Calculations on CaCd2ZnO4 (Amm2) with MACE-MPA-0 (machine-learned potential) yield a shear modulus (Hill average) of 19.86 GPa and a Young's modulus (Hill average) of 55.31 GPa. Calculations on Co3Ag (Pmmm) with MACE-MPA-0 (machine-learned potential) yield a shear modulus (Hill average) of 56.79 GPa, a Young's modulus (Hill average) of 150.9 GPa, a Poisson's ratio (Hill average) of 0.329, a longitudinal speed of sound in a polycrystal of 4.933 km/s, a transverse speed of sound in a polycrystal of 2.492 km/s and an elastic Debye temperature of 354.4 K.